r2SCAN gives SnBiSbTe4 (space group No. 160) a calculated electronic band gap of 0.43 eV.
HSE06@PBE gives BC8 C a calculated electronic band gap of 3.47 eV. Experiment gives C (diamond, Fd-3m) a band gap of 5.48 eV (0 K).